formula	space group	system	theory	result
rhombohedral NbV3O6 (niobium vanadium oxide)	R3	-	r²SCAN+U	crystallographic density Dx 5.29 g/cm^3
Ti4GaC3 MAX phase	-	(10-10) face	r2SCAN	E_vac − EF 3.90 eV
Ca2SiTeO7	Imma	start: r²SCAN, carriers: holes	G₀W₀@r²SCAN	minimum directional hole effective mass (G₀W₀) 0.96 m_e; one-shot GW effective mass of holes in the heaviest direction 10.01 m_e; assured m*_DOS,h (G₀W₀) 3.69 m_e; hole Fermi-surface complexity factor from one-shot GW 2.7; assured p-type complexity factor calculated with G0W0 2.7
hexagonal Hf3AlB8 (hafnium aluminum boride)	P6/mmm	spin-orbit: if heavy	the Boltzmann equation for a metal (on r²SCAN's electron-phonon coupling, with PBEsol's spin-orbit correction)	phonon-limited electrical resistivity at 300 K 12.46 μΩ-cm; lowest principal value of ρe-ph at 300 K from r2SCAN with any correction for spin-orbit interaction 10.98 μΩ-cm; resistivity anisotropy ρ_max/ρ_min (r2SCAN, with any spin-orbit correction) 1.56; conduction-electron mean free path at 300 K calculated with r2SCAN plus any correction for spin-orbit interaction 21.2 nm; τ_Drude (300 K, r2SCAN, SOC-corrected where applicable) 25.2 fs; r2SCAN square-wire resistivity ρ (w = 8 nm, T = 300 K, any SOC correction included) 30.1 μΩ-cm
hexagonal zinc monoiodide	P63/mmc	-	HSE06+D3	calculated minimum vertical gap between the valence and conduction bands 2.79 eV; crystallographic density Dx 5.17 g/cm^3; energy above the convex hull of competing phases 137 meV atom⁻¹
orthorhombic Cu2HgSiSe4	Pmn21	(010) face	r2SCAN	ionization potential (IP) 5.08 eV
cubic CdIr2Se4 (cadmium iridium selenide)	Fd-3m	temperature: 300	Boltzmann equation in r²SCAN	r2SCAN direction-averaged lattice thermal conductivity κL at 300 K 15.2 W/(m·K); κ_lat along the lowest-conductivity axis (T = 300 K, BTE, r²SCAN) 15.24 W/(m·K); κL,max/κL,min at 300 K (r2SCAN, BTE) 1.00; mean ratio of phonon line width to phonon frequency at 300 K (DFT-BTE, r2SCAN) 0.45 %; fractional contribution of intermode tunnelling to κph at T = 300 K from the phonon Boltzmann equation in r2SCAN 1.28 %
Be2GeO4	Pnnm	-	r2SCAN	E_f -2.39 eV per atom
Ca5Mg12Al12	I-43m	-	r2SCAN	magnetic moment per atom 0.00 μ_B/atom
orthorhombic discandium trisulfide	Fddd	(102) face	r2SCAN	surface energy γ 0.68 J/m²
orthorhombic RbGaSb4 (rubidium gallium antimonide)	Pnma	-	r²SCAN+rVV10	magnetic moment per atom 0.00 μ_B/atom
rhombohedral (Se6)(Te3Se3)	R3	(11-20) face	r²SCAN+rVV10	surface energy γ 0.24 J/m²